DFT results

CsMoI4 in No. 160 was studied in r²SCAN+rVV10, where its ΔEf equals -0.84 eV atom⁻¹.
Mn2FePt in No. 123 was studied in PBE, where its ΔEf equals -0.19 eV atom⁻¹.
Within r2SCAN, CeFe2CP in No. 63 is found to have a ΔEf of -0.56 eV atom⁻¹.
Within r2SCAN, ScIrAs in No. 62 is found to have a ΔEf of -1.06 eV atom⁻¹.
Within r2SCAN, CaTcAsH in No. 129 is found to have a ΔEf of -0.68 eV atom⁻¹.
Within r2SCAN, Nb4GeAs3 in No. 5 is found to have a ΔEf of -0.64 eV atom⁻¹.
Within r2SCAN, Y4MgPt4Sn in No. 127 is found to have a ΔEf of -1.16 eV atom⁻¹.
NaCo2O4H in P-3m1 was studied in r2SCAN, where its ΔEf equals -1.41 eV atom⁻¹.
Within r2SCAN, CeNiGa2 in Cmmm is found to have a ΔEf of -0.64 eV atom⁻¹.
Pt2Ge3Ir2S5 in P1 was studied in r2SCAN, where its ΔEf equals -0.56 eV atom⁻¹.
Within r2SCAN, CuScMo2O8 in No. 12 is found to have a ΔEf of -2.26 eV atom⁻¹.
Within PBE, Sc3Ti in No. 194 is found to have a ΔEf of 0.07 eV atom⁻¹.
Cs2NaAcI6 in No. 12 was studied in r²SCAN+rVV10, where its ΔEf equals -1.72 eV atom⁻¹.
Within r2SCAN, Fe4Co8Ge3Si in No. 221 is found to have a ΔEf of -0.26 eV atom⁻¹.
cesium hexachloropalladate(IV) in No. 139 was studied in r²SCAN+rVV10, where its ΔEf equals -1.42 eV atom⁻¹.
Within r²SCAN+U, monoclinic manganese metagermanate is found to have a ΔEf of -2.00 eV atom⁻¹.
Within r²SCAN+U+rVV10, FeMoCl6 in No. 189 is found to have a ΔEf of -1.13 eV atom⁻¹.
MgMn2Ni3Si3 in No. 62 was studied in r2SCAN, where its ΔEf equals -0.45 eV atom⁻¹.
Within r²SCAN+rVV10, NaLiCoS2 in P3m1 is found to have a ΔEf of -1.04 eV atom⁻¹.
Fr2BeVF6 in No. 26 was studied in r²SCAN+U, where its ΔEf equals -3.15 eV atom⁻¹.
MnO2 in C2/m was studied in r²SCAN+U, where its ΔEf equals -1.81 eV atom⁻¹. In the lab, MnO2 (phase not stated) shows a formation enthalpy of -1.796 eV/atom (298 K).
WMoF6 in P4/mmm was studied in r²SCANh, where its ΔEf equals -2.47 eV atom⁻¹.
Within PBEsol, Sc3Zr5Co4Si8 in No. 6 is found to have a ΔEf of -0.94 eV atom⁻¹.
MoCl3 in P63/mcm was studied in r²SCAN+U+rVV10, where its ΔEf equals -1.26 eV atom⁻¹. In experiments on MoCl3 (phase not stated), the formation enthalpy is -1.019 eV/atom (298 K).
Rb2AuRhCl6 in No. 225 was studied in r2SCAN, where its ΔEf equals -1.28 eV atom⁻¹.
Ti2Ta3C3Br in No. 164 was studied in r²SCAN+rVV10, where its ΔEf equals -0.93 eV atom⁻¹.
Within r²SCAN+rVV10, Pb2MnNbO6 in No. 24 is found to have a ΔEf of -2.07 eV atom⁻¹.
Within r2SCAN, ThFe2B2 in No. 70 is found to have a ΔEf of -0.26 eV atom⁻¹.
Within r2SCAN, Ba2CePdO6 in No. 225 is found to have a ΔEf of -2.58 eV atom⁻¹.
Within PBE, CsAu5Se3 in No. 51 is found to have a ΔEf of -0.33 eV atom⁻¹.
MnCr2O6 in No. 14 was studied in r²SCAN+U, where its ΔEf equals -1.99 eV atom⁻¹.
RuBe in Pm-3m was studied in r²SCAN+rVV10, where its ΔEf equals -0.14 eV atom⁻¹.